Computed values

Within r²SCAN, a (010) slab of BaSr2FeO5 [Immm, #71] (film thickness 5.8 Å) is found to have a mean distance to the nearest neighbour of 2.143 Å, a distance between the film's outermost nuclei of 5.727 Å and a shortest distance between two atoms of 1.737 Å.
Within r²SCAN, a (110) slab of YPd2Ga [Pnma, #62] (film thickness 7.6 Å) is found to have a mean distance to the nearest neighbour of 2.581 Å, a distance between the film's outermost nuclei of 6.091 Å and a shortest distance between two atoms of 2.445 Å.
A (110) slab of RuNi3Al4 [P4/mmm, #123] (film thickness 8.3 Å) was studied in r²SCAN, where its mean distance to the nearest neighbour equals 2.444 Å, its distance between the film's outermost nuclei equals 6.364 Å and its shortest distance between two atoms equals 2.363 Å.
Within r²SCAN, a (100) slab of Ni3Sn2Sb [Cmcm, #63] (film thickness 17.7 Å) is found to have a mean distance to the nearest neighbour of 2.543 Å, a distance between the film's outermost nuclei of 15.76 Å and a shortest distance between two atoms of 2.494 Å.
A (0001) slab of NiGeO3 [R-3, #148] (film thickness 13.6 Å) was studied in HSE06, where its mean distance to the nearest neighbour equals 1.886 Å, its distance between the film's outermost nuclei equals 12.25 Å and its shortest distance between two atoms equals 1.848 Å.
Within PBEsol, a (10-10) slab of InBiSe2 [R-3m, #166] (film thickness 3.7 Å) is found to have a mean distance to the nearest neighbour of 2.739 Å, a distance between the film's outermost nuclei of 3.578 Å and a shortest distance between two atoms of 2.664 Å.
A (110) slab of HfTi4MoN6 [C2/m, #12] (film thickness 8.6 Å) was studied in r²SCAN, where its mean distance to the nearest neighbour equals 2.025 Å, its distance between the film's outermost nuclei equals 7.679 Å and its shortest distance between two atoms equals 1.922 Å.
Within PBEsol, a (010) slab of VHf2NbC4 [C2/m, #12] (film thickness 4.7 Å) is found to have a mean distance to the nearest neighbour of 2.109 Å, a distance between the film's outermost nuclei of 3.168 Å and a shortest distance between two atoms of 1.992 Å.
A (100) slab of TaPd3 [Pmmn, #59] (film thickness 6.8 Å) was studied in r²SCAN, where its mean distance to the nearest neighbour equals 2.680 Å, its distance between the film's outermost nuclei equals 4.617 Å and its shortest distance between two atoms equals 2.610 Å.
A (001) slab of Ba3In2Ge4 [C2/m, #12] (film thickness 17.4 Å) was studied in r²SCAN, where its mean distance to the nearest neighbour equals 2.891 Å, its distance between the film's outermost nuclei equals 15.65 Å and its shortest distance between two atoms equals 2.621 Å.
Within HSE06, a (010) slab of CdZn2Te3 [Imm2, #44] (film thickness 13.2 Å) is found to have a mean distance to the nearest neighbour of 2.656 Å, a distance between the film's outermost nuclei of 11.67 Å and a shortest distance between two atoms of 2.604 Å.
A (100) slab of RhPtNi2 [I-4m2, #119] (film thickness 5.5 Å) was studied in r²SCAN, where its mean distance to the nearest neighbour equals 2.544 Å, its distance between the film's outermost nuclei equals 3.624 Å and its shortest distance between two atoms equals 2.524 Å.
Within r²SCAN, a (010) slab of TaNbAu2 [Cmm2, #35] (film thickness 6.3 Å) is found to have a mean distance to the nearest neighbour of 2.825 Å, a distance between the film's outermost nuclei of 4.372 Å and a shortest distance between two atoms of 2.774 Å.
A (10-10) film of CsMo3Te3 (about 9 Å thick, with rubidium in place of the outermost cesium) was studied in PBEsol, where its mean distance to the nearest neighbour equals 2.835 Å, its height between the outermost atoms equals 5.992 Å and its distance from a replaced site to the nearest atom of the rest of the film equals 3.552 Å.
Within HSE06, a (11-20) slab of ScCuOS [R-3m, #166] (film thickness 3.6 Å) is found to have a mean distance to the nearest neighbour of 2.077 Å, a distance between the film's outermost nuclei of 2.343 Å and a shortest distance between two atoms of 1.950 Å.
A (001) slab of Ti2Rh [I4/mmm, #139] (film thickness 19.4 Å) was studied in r²SCAN, where its mean distance to the nearest neighbour equals 2.654 Å, its distance between the film's outermost nuclei equals 17.75 Å and its shortest distance between two atoms equals 2.582 Å.
Within PBEsol, a (010) slab of Ni3Cu [C2/m, #12] (film thickness 6.2 Å) is found to have a mean distance to the nearest neighbour of 2.374 Å, a distance between the film's outermost nuclei of 4.925 Å and a shortest distance between two atoms of 2.341 Å.
The (100) surface of V9Ir [C2/m] (12.0 Å film) was studied in r²SCAN, where its mean distance to the nearest neighbour equals 2.460 Å, its distance between the film's outermost nuclei equals 10.62 Å and its shortest distance between two atoms equals 2.358 Å.
A (101) slab of Y4ScAg5 [P4/mmm, #123] (film thickness 10.3 Å) was studied in r²SCAN, where its mean distance to the nearest neighbour equals 3.006 Å, its distance between the film's outermost nuclei equals 9.621 Å and its shortest distance between two atoms equals 2.881 Å.
A (100) slab of Sr3V2O8 [C2, #5] (film thickness 4.4 Å) was studied in PBEsol, where its mean distance to the nearest neighbour equals 1.895 Å, its distance between the film's outermost nuclei equals 4.263 Å and its shortest distance between two atoms equals 1.677 Å.
Within r²SCAN, a (10-11) slab of Sc2Hf2Co3 [R-3m, #166] (film thickness 11.2 Å) is found to have a mean distance to the nearest neighbour of 2.545 Å, a distance between the film's outermost nuclei of 10.22 Å and a shortest distance between two atoms of 2.477 Å.
Within r²SCAN, a (100) slab of TaAu5 [C2/m, #12] (film thickness 6.0 Å) is found to have a mean distance to the nearest neighbour of 2.798 Å, a distance between the film's outermost nuclei of 3.764 Å and a shortest distance between two atoms of 2.784 Å.
Within r²SCAN, the (100) surface of LiRaAgAs2 [I-4m2] (9.2 Å film) is found to have a mean distance to the nearest neighbour of 2.747 Å, a distance between the film's outermost nuclei of 7.580 Å and a shortest distance between two atoms of 2.511 Å.
Within r²SCAN, a (010) slab of Hf2CuGe2 [C2/m, #12] (film thickness 5.7 Å) is found to have a mean distance to the nearest neighbour of 2.567 Å, a distance between the film's outermost nuclei of 4.513 Å and a shortest distance between two atoms of 2.367 Å.